We ran r2SCAN+rVV10 on orthorhombic MnMo₇S₁₆ [Amm2, #38] and found that its crystal density is 4.78 g/cc, its energy relative to competing phases is 66 meV per atom and its atomization energy per atom is 4.85 eV/atom.
We ran r2SCAN meta-GGA on Tl2SnSe4 [Ama2] and found that its crystal density is 6.05 g/cc, its energy relative to competing phases is 35 meV per atom and its atomization energy per atom is 2.88 eV/atom.